Within HSE06 on r2SCAN geometries, an In atom (neighbours O at 2.11, 2.15, 2.16 and 2.17 Å; nearest metal Zn at 3.00 Å; 1.97 Å from the defect) with the most spin in its sphere at an O vacancy (charge +1; the missing O was bonded to 2 In and 2 Zn; nearest metals In at 2.0 Å, Zn at 2.3 Å, Zn at 2.5 Å, In at 2.7 Å and Zn at 3.2 Å) in amorphous indium-zinc oxide (1:2 In:Zn) (remark: not checked against measurements; a learned potential made the glass; it may ionize in a larger cell; this method's Ga and In couplings were 30 to 70% too small in two measured radicals; the isotropic part lacks core polarization; this form is never the stable one in HSE06) is found to have an isotropic ¹¹⁵In HFCC of 2159 MHz, a principal value of A(¹¹⁵In) with the smallest magnitude of 2084 MHz, a middle eigenvalue of the In-115 hyperfine matrix (ordered by magnitude) of 2088 MHz and a ¹¹⁵In hyperfine coupling tensor principal component (largest in magnitude) of 2307 MHz.

Within r2SCAN, an In atom (neighbours O at 2.05, 2.06, 2.19, 2.24 and 2.30 Å; nearest metal Zn at 3.06 Å; 4.37 Å from the defect) at an O vacancy (charge +1; the missing O was bonded to 1 Ga and 2 Zn; nearest metals Ga at 1.8 Å, Zn at 2.0 Å, Zn at 2.3 Å, Zn at 3.1 Å and Zn at 3.1 Å) in amorphous indium gallium zinc oxide with an atomic ratio of In:Ga:Zn = 1:1:4 (remark: not checked against measurements; a learned potential made the glass; this method's Ga and In couplings were 30 to 70% too small in two measured radicals; the isotropic part lacks core polarization; this form is never the stable one in HSE06) is found to have an isotropic ¹¹⁵In HFCC of 55.5 MHz, a principal value of A(¹¹⁵In) with the smallest magnitude of 53.4 MHz, a middle eigenvalue of the In-115 hyperfine matrix (ordered by magnitude) of 53.6 MHz and a ¹¹⁵In hyperfine coupling tensor principal component (largest in magnitude) of 59.4 MHz.

An In atom (neighbours O at 2.10, 2.11, 2.12, 2.15 and 2.21 Å; nearest metal Ga at 3.00 Å; 2.42 Å from the defect) at an O vacancy (charge +1; the missing O was bonded to 2 In and 2 Zn; nearest metals In at 2.1 Å, Zn at 2.4 Å, In at 2.4 Å, Zn at 2.8 Å and Zn at 3.8 Å) in amorphous InGaZnO4 was studied in r2SCAN (remark: not checked against measurements; a learned potential made the glass; it may ionize in a larger cell; this method's Ga and In couplings were 30 to 70% too small in two measured radicals; the isotropic part lacks core polarization; this form is never the stable one in HSE06), where its isotropic ¹¹⁵In HFCC equals 192 MHz, its principal value of A(¹¹⁵In) with the smallest magnitude equals 188 MHz, its middle eigenvalue of the In-115 hyperfine matrix (ordered by magnitude) equals 189 MHz and its ¹¹⁵In hyperfine coupling tensor principal component (largest in magnitude) equals 198 MHz.

An In atom (neighbours O at 2.06, 2.11, 2.12, 2.28 and 2.37 Å; nearest metal In at 3.20 Å; 2.33 Å from the defect) at an O vacancy (charge +1; the missing O was bonded to 2 In and 1 Ga; nearest metals In at 2.1 Å, In at 2.3 Å, Ga at 3.3 Å, In at 3.4 Å and In at 3.6 Å) in amorphous indium-gallium oxide (1:1 In:Ga) was studied in r2SCAN (remark: not checked against measurements; a learned potential made the glass; it may ionize in a larger cell; this method's Ga and In couplings were 30 to 70% too small in two measured radicals; the isotropic part lacks core polarization; this form is never the stable one in HSE06), where its isotropic ¹¹⁵In HFCC equals 501 MHz, its principal value of A(¹¹⁵In) with the smallest magnitude equals 493 MHz, its middle eigenvalue of the In-115 hyperfine matrix (ordered by magnitude) equals 494 MHz and its ¹¹⁵In hyperfine coupling tensor principal component (largest in magnitude) equals 517 MHz.